gaseous ZnF(NH2), name: amidofluorozinc by binary-encounter-Bethe (BEB) theory on G0W0 levels//ωB97X-D3(BJ) (remark: not checked against measurements) => electron ionization (EI) cross-section peak energy 106 eV
gaseous Ga(NH2)2, name: diamidogallium by binary-encounter-Bethe (BEB) theory on G0W0 levels//ωB97X-D3(BJ) (remark: not checked against measurements) => electron ionization (EI) cross-section peak energy 76 eV
gaseous SnF4(py), name: tetrafluoro(pyridine)tin by binary-encounter-Bethe (BEB) theory on G0W0 levels//ωB97X-D3(BJ) (remark: not checked against measurements) => electron ionization (EI) cross-section peak energy 92 eV
gaseous SnFBr3, name: tribromofluorotin by binary-encounter-Bethe (BEB) theory on G0W0 levels//ωB97X-D3(BJ) (remark: not checked against measurements) => electron ionization (EI) cross-section peak energy 67 eV
gaseous BMe2(AsH3), name: (arsine)dimethylboron by binary-encounter-Bethe (BEB) theory on G0W0 levels//ωB97X-D3(BJ) (remark: not checked against measurements) => electron ionization (EI) cross-section peak energy 62 eV
gaseous Te(OH)(OEt), name: ethoxo(hydroxo)tellurium by binary-encounter-Bethe (BEB) theory on G0W0 levels//ωB97X-D3(BJ) (remark: not checked against measurements) => electron ionization (EI) cross-section peak energy 73 eV
gaseous Al(hfac), name: (hexafluoroacetylacetonato)aluminium by binary-encounter-Bethe (BEB) theory on G0W0 levels//ωB97X-D3(BJ) (remark: not checked against measurements) => electron ionization (EI) cross-section peak energy 98 eV
gaseous AlH(OMe)2, name: hydridodimethoxoaluminium by binary-encounter-Bethe (BEB) theory on G0W0 levels//ωB97X-D3(BJ) (remark: not checked against measurements) => electron ionization (EI) cross-section peak energy 78 eV
gaseous B(PH3), name: (phosphine)boron by binary-encounter-Bethe (BEB) theory on G0W0 levels//ωB97X-D3(BJ) (remark: not checked against measurements; a ground state's spin is unsure) => electron ionization (EI) cross-section peak energy 56 eV
gaseous BMe2(NH3), name: amminedimethylboron by binary-encounter-Bethe (BEB) theory on G0W0 levels//ωB97X-D3(BJ) (remark: not checked against measurements) => electron ionization (EI) cross-section peak energy 66 eV
gaseous As(SMe)3, name: tris(methanethiolato)arsine by binary-encounter-Bethe (BEB) theory on G0W0 levels//ωB97X-D3(BJ) (remark: not checked against measurements) => electron ionization (EI) cross-section peak energy 62 eV
gaseous P2H4, name: diphosphane by binary-encounter-Bethe (BEB) theory on G0W0 levels//ωB97X-D3(BJ) (remark: not checked against measurements) => electron ionization (EI) cross-section peak energy 58 eV
gaseous SeH(tBu), name: (tert-butyl)hydridoselenium by binary-encounter-Bethe (BEB) theory on G0W0 levels//ωB97X-D3(BJ) (remark: not checked against measurements) => electron ionization (EI) cross-section peak energy 67 eV
gaseous SiCl(NH2), name: amidochlorosilicon by binary-encounter-Bethe (BEB) theory on G0W0 levels//ωB97X-D3(BJ) (remark: not checked against measurements) => electron ionization (EI) cross-section peak energy 66 eV
gaseous BiI2, name: bismuth diiodide by binary-encounter-Bethe (BEB) theory on G0W0 levels//ωB97X-D3(BJ) (remark: not checked against measurements) => electron ionization (EI) cross-section peak energy 50 eV
gaseous TeMe(NHMe), name: methyl(methylamido)tellurium by binary-encounter-Bethe (BEB) theory on G0W0 levels//ωB97X-D3(BJ) (remark: not checked against measurements) => electron ionization (EI) cross-section peak energy 64 eV